Computed values

Within DFT (LDA), polar orthorhombic (Pca21) HfO2 with Ce on 6.25% of the cation sites (stress-free, one quasi-random Hf30Ce2O64 cell, single domain, axis 1 the long one and 3 along the polarization as counted from fluorite) (remark: not checked against measurements) is found to have an elastic constant C11 of 414 GPa, an elastic constant C22 of 409 GPa, an elastic constant C33 of 393 GPa, an elastic constant C23 of 143 GPa, an elastic constant C13 of 136 GPa and an elastic constant C12 of 171 GPa.
Within DFT (r2SCAN), lutetium-doped wurtzite GaN (8.33% of cation sites) ((0001) film, -1% biaxial strain, one Ga44Lu4N48 SQS, single-domain) (remark: not checked against measurements) is found to have an elastic constant C11 of 342 GPa, an elastic constant C12 of 145 GPa, an elastic constant C13 of 110 GPa, an elastic constant C33 of 359 GPa and an elastic constant C44 of 86 GPa.
polar orthorhombic (Pca21) HfO2 with La on 18.8% of the cation sites and compensating vacancies on 4.69% of the O sites (stress-free, one quasi-random Hf26La6O61 cell, single domain, axis 1 the long one and 3 along the polarization as counted from fluorite) was studied in DFT (PBEsol) (remark: not checked against measurements; the polar phase is strongly distorted), where its elastic constant C11 equals 307 GPa, its elastic constant C22 equals 334 GPa, its elastic constant C33 equals 329 GPa, its elastic constant C23 equals 125 GPa, its elastic constant C13 equals 107 GPa and its elastic constant C12 equals 118 GPa.
Within r2SCAN+rVV10, Pca2₁ Hf0.5Zr0.5O2 with La on 6.25% and Ta on 6.25% of the cation sites (biaxially strained (0%) (001) film, one Hf14Zr14La2Ta2O64 special quasi-random supercell, monodomain state, direction 1 the long axis and direction 3 the polar axis, with P measured from fluorite) (remark: not checked against measurements) is found to have an elastic constant C11 of 355 GPa, an elastic constant C22 of 389 GPa, an elastic constant C33 of 370 GPa, an elastic constant C23 of 132 GPa, an elastic constant C13 of 110 GPa and an elastic constant C12 of 143 GPa.
indium-doped wurtzite Ga0.75Sc0.25N (2.08% of cation sites) (zero pressure, one Ga35Sc12InN48 SQS, single-domain state) was studied in DFT (LDA) (remark: not checked against measurements), where its elastic constant C11 equals 300 GPa, its elastic constant C12 equals 145 GPa, its elastic constant C13 equals 125 GPa, its elastic constant C33 equals 268 GPa and its elastic constant C44 equals 78 GPa.
wurtzite GaN co-doped with Sr (4.17% of cation sites) and Ti (4.17% of cation sites) (zero pressure, one Ga44Sr2Ti2N48 SQS, single-domain state) was studied in DFT (PBEsol) (remark: not checked against measurements), where its elastic constant C11 equals 308 GPa, its elastic constant C12 equals 127 GPa, its elastic constant C13 equals 99 GPa, its elastic constant C33 equals 331 GPa and its elastic constant C44 equals 81 GPa.
Within r2SCAN+rVV10, wurtzite GaN co-doped with Zn (8.33% of cation sites) and Zr (8.33% of cation sites) (zero pressure, one Ga40Zn4Zr4N48 SQS, single-domain state) (remark: not checked against measurements) is found to have an elastic constant C11 of 326 GPa, an elastic constant C12 of 139 GPa, an elastic constant C13 of 108 GPa, an elastic constant C33 of 335 GPa and an elastic constant C44 of 84 GPa.
Within DFT (PBEsol), polar orthorhombic (Pca21) ZrO2 with N on 1.56% of the anion sites and F on 1.56% of the anion sites (zero stress, Zr32O62NF supercell, single domain, axis 1 ∥ long axis, axis 3 ∥ P (fluorite reference)) (remark: not checked against measurements) is found to have an elastic constant C11 of 367 GPa, an elastic constant C22 of 375 GPa, an elastic constant C33 of 369 GPa, an elastic constant C23 of 127 GPa, an elastic constant C13 of 113 GPa and an elastic constant C12 of 146 GPa.
Within r2SCAN+rVV10, lutetium-doped wurtzite Al0.67Sc0.33N (2.08% of cation sites) (zero pressure, one Al31Sc16LuN48 SQS, single-domain state) (remark: not checked against measurements) is found to have an elastic constant C11 of 308 GPa, an elastic constant C12 of 150 GPa, an elastic constant C13 of 135 GPa, an elastic constant C33 of 203 GPa and an elastic constant C44 of 103 GPa.
Within DFT (PBEsol), polar orthorhombic (Pca2_1) HfO2, Si on 6.25% of cation sites, dopants filling adjacent cation planes in turn, planes normal to the polar phase's c axis (zero stress, Hf30Si2O64 supercell, single domain, axis 1 ∥ long axis, axis 3 ∥ P (fluorite reference)) (remark: not checked against measurements) is found to have an elastic constant C11 of 318 GPa, an elastic constant C22 of 372 GPa, an elastic constant C33 of 382 GPa, an elastic constant C23 of 129 GPa, an elastic constant C13 of 103 GPa and an elastic constant C12 of 127 GPa.
wurtzite GaN co-doped with Zn (8.33% of cation sites) and Hf (8.33% of cation sites) (zero pressure, one Ga40Zn4Hf4N48 SQS, single-domain state) was studied in DFT (r2SCAN) (remark: not checked against measurements), where its elastic constant C11 equals 327 GPa, its elastic constant C12 equals 134 GPa, its elastic constant C13 equals 105 GPa, its elastic constant C33 equals 333 GPa and its elastic constant C44 equals 86 GPa.
yttrium-doped wurtzite GaN (33.3% of cation sites) ((0001) film, +3% biaxial strain, one Ga32Y16N48 SQS, single-domain) was studied in DFT (r2SCAN) (remark: not checked against measurements), where its elastic constant C11 equals 210 GPa, its elastic constant C12 equals 103 GPa, its elastic constant C13 equals 100 GPa, its elastic constant C33 equals 195 GPa and its elastic constant C44 equals 77 GPa.
Within DFT (r2SCAN), wurtzite AlN co-doped with Zn (4.17% of cation sites) and Sn (4.17% of cation sites) (zero pressure, one Al44Zn2Sn2N48 SQS, single-domain state) (remark: not checked against measurements) is found to have an elastic constant C11 of 389 GPa, an elastic constant C12 of 135 GPa, an elastic constant C13 of 104 GPa, an elastic constant C33 of 373 GPa and an elastic constant C44 of 115 GPa.
magnesium-doped wurtzite ZnO (66.7% of cation sites) ((0001) film, +1% biaxial strain, one Mg32Zn16O48 SQS, single-domain) was studied in DFT (LDA) (remark: not checked against measurements), where its elastic constant C11 equals 205 GPa, its elastic constant C12 equals 116 GPa, its elastic constant C13 equals 109 GPa, its elastic constant C33 equals 135 GPa and its elastic constant C44 equals 54 GPa.
Within DFT (PBEsol), ytterbium-doped wurtzite GaN (16.7% of cation sites) (zero pressure, one Ga40Yb8N48 SQS, single-domain state) (remark: not checked against measurements) is found to have an elastic constant C11 of 283 GPa, an elastic constant C12 of 128 GPa, an elastic constant C13 of 110 GPa, an elastic constant C33 of 275 GPa and an elastic constant C44 of 75 GPa.
P-doped wurtzite AlN (2.08% anion substitution) (monodomain state, Al48PN47 cell at its equilibrium lattice parameters) was studied in DFT (PBEsol) (remark: not checked against measurements), where its elastic constant C11 equals 368 GPa, its elastic constant C12 equals 134 GPa, its elastic constant C13 equals 105 GPa, its elastic constant C33 equals 345 GPa and its elastic constant C44 equals 107 GPa.
Within r2SCAN+rVV10, polar orthorhombic (Pca21) ZrO2 with uncompensated vacancies on 3.12% of the O sites ((001) film at +2% biaxial strain, Zr32O62 cell, single domain, axis 1 the long one and 3 along the polarization as counted from fluorite) (remark: not checked against measurements) is found to have an elastic constant C11 of 272 GPa, an elastic constant C22 of 346 GPa, an elastic constant C33 of 301 GPa, an elastic constant C23 of 98 GPa, an elastic constant C13 of 72 GPa and an elastic constant C12 of 86 GPa.
Within DFT (r2SCAN), polar orthorhombic ZrO2 whose cation sites are 6.25% La and 6.25% Al, with 3.12% of the O sites vacant to compensate (cell and ions relaxed to zero stress, single Zr28La2Al2O62 SQS cell, single-domain state, 1 along the long axis, 3 along P measured from the fluorite phase) (remark: not checked against measurements; the polar phase is strongly distorted) is found to have an elastic constant C11 of 274 GPa, an elastic constant C22 of 327 GPa, an elastic constant C33 of 362 GPa, an elastic constant C23 of 121 GPa, an elastic constant C13 of 100 GPa and an elastic constant C12 of 110 GPa.
Within r2SCAN+rVV10, polar orthorhombic ZrO2 containing Ge on 6.25% of the cation sites in a planar arrangement, adjacent cation planes normal to the b axis being filled in turn (zero stress, Zr30Ge2O64 supercell, single domain, axis 1 ∥ long axis, axis 3 ∥ P (fluorite reference)) (remark: not checked against measurements) is found to have an elastic constant C11 of 320 GPa, an elastic constant C22 of 379 GPa, an elastic constant C33 of 387 GPa, an elastic constant C23 of 128 GPa, an elastic constant C13 of 105 GPa and an elastic constant C12 of 133 GPa.
Within DFT (LDA), wurtzite GaN co-doped with Sr (4.17% of cation sites) and Si (4.17% of cation sites) (zero pressure, one Ga44Sr2Si2N48 SQS, single-domain state) (remark: not checked against measurements) is found to have an elastic constant C11 of 337 GPa, an elastic constant C12 of 134 GPa, an elastic constant C13 of 105 GPa, an elastic constant C33 of 376 GPa and an elastic constant C44 of 88 GPa.
the polar Pca2₁ phase of HfO2 with 3.12 cat.% Si (cell and ions relaxed to zero stress, single Hf31SiO64 SQS cell, single-domain state, 1 along the long axis, 3 along P measured from the fluorite phase) was studied in DFT (LDA) (remark: not checked against measurements), where its elastic constant C11 equals 388 GPa, its elastic constant C22 equals 405 GPa, its elastic constant C33 equals 402 GPa, its elastic constant C23 equals 142 GPa, its elastic constant C13 equals 126 GPa and its elastic constant C12 equals 152 GPa.
Within hybrid DFT (HSE06), ZrO2 (polar orthorhombic Pca2₁) doped with Y on 18.8% of the cation sublattice and charge-balanced by vacancies on 4.69% of O sites (cell and ions relaxed to zero stress, single Zr26Y6O61 SQS cell, single-domain state, 1 along the long axis, 3 along P measured from the fluorite phase) (remark: not checked against measurements; the polar phase is strongly distorted; a more distorted form of the stress-free polar phase is lower) is found to have an elastic constant C11 of 299 GPa, an elastic constant C22 of 378 GPa, an elastic constant C33 of 383 GPa, an elastic constant C23 of 126 GPa, an elastic constant C13 of 90 GPa and an elastic constant C12 of 116 GPa.
Within DFT (LDA), yttrium-doped wurtzite AlN (25% of cation sites) (zero pressure, one Al36Y12N48 SQS, single-domain state) (remark: not checked against measurements) is found to have an elastic constant C11 of 283 GPa, an elastic constant C12 of 139 GPa, an elastic constant C13 of 124 GPa, an elastic constant C33 of 251 GPa and an elastic constant C44 of 83 GPa.
Within DFT (r2SCAN), wurtzite AlN co-doped with Ca (8.33% of cation sites) and Si (8.33% of cation sites) (zero pressure, one Al40Ca4Si4N48 SQS, single-domain state) (remark: not checked against measurements) is found to have an elastic constant C11 of 354 GPa, an elastic constant C12 of 129 GPa, an elastic constant C13 of 109 GPa, an elastic constant C33 of 332 GPa and an elastic constant C44 of 105 GPa.